First-principles data

## LiAg2Ge, (110) thin film, thickness ~9 Å, Pd replacing the outermost Ag atoms
DFT (LDA) results
theoretical E_g: 0.00 eV